Simulation summary

According to DFT (r2SCAN), the (110) surface plane of Ba3Rh [Cmcm] (12.2 Å thin film) has an average nearest-neighbor distance of 2.926 angstrom, a z_max − z_min of the slab's atomic positions of 11.46 angstrom and a shortest interatomic distance of 2.672 angstrom.

According to DFT (PBEsol), a slab cut parallel to the (100) plane of SrIn2Bi (~10 Å thick, indexed on the ordered crystal's axes, outermost In replaced by Ga) has an average nearest-neighbor distance of 2.986 angstrom, a thickness between the outermost atoms of 7.570 angstrom and a dNN between a substituted site and the rest of the film of 2.793 angstrom.

According to DFT (r2SCAN), the (001) surface plane of MgAu6Zn5 [Immm] (13.1 Å thin film) has an average nearest-neighbor distance of 2.704 angstrom, a z_max − z_min of the slab's atomic positions of 11.16 angstrom and a shortest interatomic distance of 2.678 angstrom.

At the DFT (PBEsol) level, the (010) surface plane of FeSeO [P2_1/c] (5.2 Å thin film) shows an average nearest-neighbor distance of 1.973 angstrom, a z_max − z_min of the slab's atomic positions of 4.756 angstrom and a shortest interatomic distance of 1.831 angstrom.

At the DFT (r2SCAN) level, the (100) surface plane of YRuSi [P4/nmm] (10.4 Å thin film) shows an average nearest-neighbor distance of 2.555 angstrom, a z_max − z_min of the slab's atomic positions of 8.529 angstrom and a shortest interatomic distance of 2.391 angstrom.

According to DFT (r2SCAN), the (10-10) surface plane of Sc2SnN [P6_3/mmc] (14.1 Å thin film) has an average nearest-neighbor distance of 2.404 angstrom, a z_max − z_min of the slab's atomic positions of 13.27 angstrom and a shortest interatomic distance of 2.104 angstrom.

According to DFT (r2SCAN), the (110) surface plane of Ca5Pd4Ag [P4/mmm] (7.4 Å thin film) has an average nearest-neighbor distance of 2.967 angstrom, a z_max − z_min of the slab's atomic positions of 5.173 angstrom and a shortest interatomic distance of 2.845 angstrom.

At the DFT (r2SCAN) level, the (010) surface of Hf2TiMoN2 [Amm2] (11.2 Å film) shows an average nearest-neighbor distance of 2.120 angstrom, a z_max − z_min of the slab's atomic positions of 10.23 angstrom and a shortest interatomic distance of 2.049 angstrom.

At the DFT (r2SCAN) level, the (100) surface plane of ordered Hf0.5Zr0.5Zn2 [Immm] (4.3 Å thin film) shows an average nearest-neighbor distance of 2.786 angstrom, a z_max − z_min of the slab's atomic positions of 2.680 angstrom and a shortest interatomic distance of 2.780 angstrom.

At the DFT (PBEsol) level, the (001) surface plane of Fe5Ni6Ge [Immm] (10.5 Å thin film) shows an average nearest-neighbor distance of 2.438 angstrom, a z_max − z_min of the slab's atomic positions of 8.903 angstrom and a shortest interatomic distance of 2.423 angstrom.

According to DFT (r2SCAN), the (010) surface plane of Na2CuF4 [P2_1/c] (9.2 Å thin film) has an average nearest-neighbor distance of 1.997 angstrom, a z_max − z_min of the slab's atomic positions of 8.063 angstrom and a shortest interatomic distance of 1.898 angstrom.

According to DFT (r2SCAN), the (100) surface plane of dimolybdenum nitride [Pmmn] (5.7 Å thin film) has an average nearest-neighbor distance of 2.032 angstrom, a z_max − z_min of the slab's atomic positions of 4.517 angstrom and a shortest interatomic distance of 1.950 angstrom.